Simulation summary

- unsupported (011) nanosheet comprising 8 cationic layers of orthorhombic Pca21-Hf0.5Zr0.5O2, polar axis c, Hf and Zr in alternate planes, at -3% biaxial strain, bare: r²SCAN+rVV10 (remark: not checked against measurements; it may have no barrier to the lower form; only metastable) bulk-normalized polar displacement at the slab center (component along the bulk polarization) 65 %, magnitude of the cation off-centring relative to the anions, parallel to the surface, at the centre of the film 0.222 Å, cation off-centering with respect to the anion sublattice in the middle of the film, toward the positive face 0.075 Å
- perovskite modification of KTaO3, (110) film at 0% biaxial strain, space group Pm-3m, pseudocubic axes a ≤ b: PBEsol on r²SCAN+rVV10 geometries (remark: not checked against measurements) mean Born effective charge Z*aa of O -3.30 e, average Z*bb(O) -3.30 e, average dynamical effective charge of oxygen in the c direction -3.30 e
- 4H-SiC(0001), with one OH on each top Si atom, ordered monolayer of the silanetriol C2H8O3Si (O-H* + R-Si(OH)3 → O-Si(OH)2R* + H2O, R = ethyl), 4.07 molecules per nm², 1 per cell: rev-vdW-DF2 (remark: not checked against measurements; on the hexagonally stacked one of this polytype's two terraces; the silanes aren't cross-linked) average reaction energy per adsorbate (uncoated surface and gas as reference, negative = favourable) -0.49 eV, area-normalized reaction energy with respect to the uncoated substrate and the vapor (negative values favorable) -2.0 eV/nm²
- formation of AlI2* and I* from AlI3* on the Al/Rh-terminated RhAl(110) slab at an initial coverage of 15.8 Rh* per nm², 1.01 nm² cell: harmonic transition-state theory on RPBE//rev-vdW-DF2 (remark: the surface itself rearranges; may be too fast, as any rise to the separated fragments isn't counted) log10 of the fraction of gas-phase collisions with the surface that lead to reaction at 300 °C 0.0
- rearranged form of bare monoclinic HfO2(001), then modified (O replaced by S: 8.5 per nm²), recoil ejection of HfS4 from the surface, kick along the outward normal to the group HfS4 as a whole with ligands that it shared with its neighbours, which has 2 Hf-O and 7 S-Hf bonds to the surface and whose Hf lies 1.38 Å below the highest atom, 1.06 nm² cell at 0 K, one trajectory after a recoil of 17.59 eV, the departing fragment being the kicked atoms with any ligands that hung on them, less any that have broken away: r²SCAN molecular dynamics kinetic energy of the departing fragment along the surface normal at t = 173.79 fs 1.85 eV, kinetic energy of the departing fragment along the surface normal at t = 194.79 fs 1.59 eV, kinetic energy of the departing fragment along the surface normal at t = 242.64 fs 1.21 eV, kinetic energy of the departing fragment along the surface normal at t = 296.81 fs 0.97 eV
- *SiCl2I → *SiClI + *Cl on the Si/Ti-terminated Ti5Si3(0001) facet: harmonic transition-state theory on optB88-vdW//rev-vdW-DF2 (remark: the same calculation in rev-vdW-DF2 missed its lab check on barriers; the program warned about an electronic state; the barrier may be too low, as DFT didn't follow the whole path) log10 k_fwd (s⁻¹) at 200 °C 7.1, log10 k_fwd (s⁻¹) at 300 °C 8.2, log10 k_fwd (s⁻¹) at 400 °C 8.9, log10 of the reverse rate constant in s⁻¹ at 300 °C, per site at unit coverages -4.6
- interstitial O in amorphous InGaZnO4 of low density (5.53 g/cm³), at a site where it rests at charge 0 as a peroxide ion, with O bonded to Zn at 2.00 Å, In at 2.16 Å, and O bonded to Zn at 2.06 Å, Zn at 2.11 Å, In at 2.28 Å: DFT-HSE06 (remark: a learned potential made the glass; not checked against measurements, and a related check on crystals missed; the RPA puts such levels lower in energy; one site in one model; includes a lasting rearrangement of the glass) Ec − ε(0/2-) 0.92 eV
- gaseous Cu(hfac)2, name: bis(hexafluoroacetylacetonato)copper: G0W0@ωB97X-D3(BJ)//ωB97X-D3(BJ) (remark: not checked against measurements) BE of occupied level 49 (levels counted from the highest, degeneracies grouped) 26.0 eV, BE of occupied level 50 (levels counted from the highest, degeneracies grouped) 33.2 eV, BE of occupied level 51 (levels counted from the highest, degeneracies grouped) 38.6 eV
- Ge(111) with a full layer of H, one on each top Ge atom, etch step (*Ge)2GeI2 + I(g) → (*Ge)GeI3 + *Ge• (I• breaking the Ge-Ge back bond; once the site has reacted with 1 HI), 1.25 nm² cell: r²SCAN+rVV10 (remark: this method missed its lab check on barriers; its electronic state is in doubt; semilocal DFT tends to lower or remove radicals' barriers; without the halogen atom's spin-orbit coupling) ETS relative to the separated reactants -0.30 eV
- scandium trialuminide (Pm-3m, no. 221), L12 structure, in hydrostatic tension: DFT-r2SCAN triaxial stiffness 3B (3 times the bulk modulus of elasticity) 284 GPa
- α-cristobalite SiO2(101) slab bearing 4.9 single silanols (≡Si-OH) per square nanometer of surface, band of the Si-O stretch of OH bonded to Si (mixed with the bend of OH bonded to Si; motion of the slab's own bonds; 6 modes per cell) at the reacting site before the step O-H* + SiMe3(NC4H8) → O-SiMe2(NC4H8)* + CH4, 1.6 nm² cell: DFT-PBEsol (remark: not checked against measurements) integrated IR absorption intensity per cell, polarised along the surface normal 380 km/mol
- diffusion of the pair of substitutional Mg and a vacancy on Ni sites along the (011) twin boundary in MnP-type NiSi: DFT-PBEsol (remark: not checked against measurements; a path might leave an antisite behind) migration energy along [100] 1.98 eV, migration energy along [01-1] 2.59 eV, lowest-direction migration energy relative to bulk -0.30 eV, migration barrier in the easiest direction minus the bulk's, plus the segregation energy -1.23 eV
- gas-phase abstraction Ti(CH3CH(CH3)O)4 + H → Ti(CH3CH(CH2)O)(CH3CH(CH3)O)3 + H2: PW6B95-D3(BJ)//ωB97X-D3(BJ) (remark: the same calculation in ωB97M-V missed its lab check on activation energies) enthalpy of activation at 298 K (doublet pathway, from separated reactants) 30.1 kJ/mol
- gaseous Cu(NEtMe), name: (ethylmethylamido)copper: binary-encounter-Bethe (BEB) theory on G0W0 levels//ωB97X-D3(BJ) (remark: not checked against measurements) Maxwellian electron-impact ionization rate coefficient at Te = 2 eV 8.6e-16 m³/s, Maxwellian electron-impact ionization rate coefficient at Te = 3 eV 4.9e-15 m³/s, Maxwellian electron-impact ionization rate coefficient at Te = 5 eV 2.5e-14 m³/s, Maxwellian electron-impact ionization rate coefficient at Te = 10 eV 1.2e-13 m³/s
- Li_Zr in a-ZrB2, mean over sites: RPBE on r²SCAN geometries (remark: not checked against measurements; a learned potential made the glass) E_sub (vs. bulk Li and bulk Zr) 1.66 eV
- amorphous-phase In2O3, O atom (neighbours In at 2.03 Å (which has 4 O), In at 2.13 Å (6 O), In at 2.15 Å (5 O)), defect-free, quenched sample 7, 1 eV broadening, energy scale calibrated to ZnO's measured peak: LAK with a full core hole on r²SCAN geometries (remark: not checked against measurements; a learned potential made the glass) O K-edge XANES peak height (absolute cross section, peak 1 of 3) 0.96 Mb, oxygen K-edge photoabsorption cross section at peak 2 of 3 0.64 Mb, O K-edge XANES intensity at the top of peak 3 of 3 (as a cross section) 0.39 Mb
- amorphous HfO2 on amorphous InGa3Zn2O8, O atom (bonded to 1 Ga at 1.96 Å, 1 Hf at 2.02 Å and 2 Zn at 2.11 to 2.14 Å; 5.0 Å from the defect's centre; 0.3 Å into the amorphous InGa3Zn2O8 from the interface) at an O vacancy (charge +2; 1.1 Å into the amorphous HfO2 from the interface) in a stack: r²SCAN ΔSCF on HSE06 geometries (remark: atoms' shifts narrowly missed their lab check; one small model of the interface; includes a wider rearrangement of the stack) O 1s binding energy shift relative to the average inside the defect-free amorphous InGa3Zn2O8 0.59 eV
- beta-gallium sesquioxide, iron-for-gallium substitution adjacent to a lithium-for-gallium substitution, charge 0, spin 5/2, on the Ga site with 4 O at a mean 1.84 Å and the Ga site with 6 O at a mean 2.00 Å, about C1 symmetry, nucleus: O with 2 Ga at 1.85 to 1.97 Å and 1 Fe at 1.93 Å, 1.93 Å from the atom with the most spin: DFT-HSE06 ¹⁷O isotropic hyperfine coupling constant -10.4 MHz, electron–nuclear dipolar coupling constant T for ¹⁷O (A∥ = A_iso + 2T) -1.08 MHz, ¹⁷O quadrupole coupling constant 5.51 MHz, ηQ 0.40, spin density integrated over the atom's Voronoi cell 0.075 electrons, integrated s spin density inside the atomic PAW sphere 0.006 electrons
- bare Al(111), ordered monolayer of the alcohol C8H18O (R-OH → RO* + ½ H2, R = octyl), 3.63 molecules per nm², 1 per cell: rev-vdW-DF2 no. of gauche bonds in tails 0 per cell, mean count of surface attachment bonds 2 per molecule, mean bond length between adsorbate O and surface Al 1.94 Å
- wet chemical oxidation of the Ga-As bond in GaAs (cluster model Ga(OH)2(H2O)-AsH2) by aqueous H2O2, 1 further explicit water, etchant at 1 mol/L, multistep oxidation: r²SCAN-D4/SMD//B3LYP-D4 (remark: this method missed its lab check; B3LYP-D4 and ωB97M-V disagree, so the saddle may be misplaced; the metal has fewer neighbors than in many solids, so may react far more easily than its film; the metal may hold too few waters; ωB97M-V's barriers on metals are below measured ones) log10 k (Eyring, per bond, k in s⁻¹, 25 °C, 1 M etchant) 0.8
- wurtzite aluminium nitride (P6_3mc, no. 186), lithium-for-aluminum substitution adjacent to an oxygen-for-nitrogen substitution, charge +1, spin 1, about Cs symmetry, nucleus: Al with 4 N at 1.87 to 1.92 Å, 1.92 Å from the atom with the most spin, mean of 2 alike: r²SCAN on HSE06 geometries ²⁷Al quadrupolar coupling constant 5.66 MHz, spin density integrated over the atom's Voronoi cell 0.000 electrons
- O vacancy in the near-interface region of amorphous Al2O3 on a single MoS2 layer, 5.2 Å into the amorphous Al2O3 from interface 1, at a site bonded to 3 Al: HSE06+D3(BJ) (remark: one site in one model) net spin magnetic moment in charge state 0 0.00 Bohr magnetons, nearest Al–Al spacing across the vacancy for q = 0 2.64 Å
- amorphous oxide with a metal composition of In:Ga:Zn = 2:3:1, O atom (bonded to 1 In, 2 Ga and 1 Zn; 2.75 Å from the defect) at an O vacancy with one H 2.9 Å away (charge -1; as H on metal; the missing O was bonded to 1 In and 2 Ga; the metals nearest to the vacant site are Ga at 1.4 Å, Ga at 1.6 Å, In at 2.2 Å, Ga at 2.8 Å and Ga at 3.5 Å): HSE06 on r²SCAN geometries (remark: such values missed their lab check; a learned potential made the glass; metals trap two of the electrons, and in HSE06 such forms are almost never as stable as charge +1) ¹⁷O C_Q -3.10 MHz
- SiH3N(CH3)2* → SiH2N(CH3)2* + H* on Co-precovered Co/Si-terminated CoSi(100) (20.5 Co/nm²), 1.17 nm² cell: rev-vdW-DF2 (remark: this method missed its lab check on clean surfaces' barriers; a reactant or product has no intact minimum) ETS − E(gas-phase reactant) -2.07 eV, ETS(covered) − ETS(clean), both relative to the gas phase -0.09 eV